With DFT-r2SCAN, we obtain for InGa₄Sb₃Te₃ [Pmm2, orthorhombic] an average distance between In and its 4 nearest neighbours of 2.800 Å.

Calculations on InSiTe3 [P-31m] (+0.8% biaxial strain in the (0001) plane) with MACE-MPA-0+D3(BJ) (machine-learned potential) yield a volume of 31.1 Å^3/atom.